According to DD-PBE0 on HSE06 geometries, the point defect Co_Si in c-Si (charge -1, spin 1, about Cs symmetry, nucleus: Si with 4 Si at 2.34 to 2.36 Å, 3.9 Å from the atom with the most spin) (remark: the isotropic part lacks core polarization) has a ²⁹Si isotropic hyperfine coupling constant of -10.1 MHz and a b(²⁹Si) (A∥ = a + 2b) of -1.54 MHz.